{"compound": "α-tellurium(IV) oxide", "system": "point defect Zn_Te", "method": "the study of a defect (r²SCAN, along one configuration coordinate)", "defect luminescence FWHM at 300 K [eV]": 0.65, "Huang–Rhys parameter S of the defect center": 19.0}